α-cristobalite SiO₂(101) with 4.9 Q³ silanols/nm², O atom (in C2H7O3Si; bonded to H and Si; accepting an H bond from O, donating an H bond to O) of the adsorbed product of the step O-Si(nPr)(OMe)2* + H2O → O-Si(OH)(OMe)2* + C3H8 (earlier: Si(nPr)(OMe)3 binds at O-H and loses OMe as MeOH), adsorbate coverage of 0.61 per nm² by PBEsol ΔSCF on r²SCAN+rVV10 geometries (remark: its lab check passed, but had no case like this; the product may have lower forms) => O 1s BE (vs. E_vac of the adsorbate-free surface, one-point calibration to experiment) 538.50 eV, XPS chemical shift of O 1s from the substrate component 0.55 eV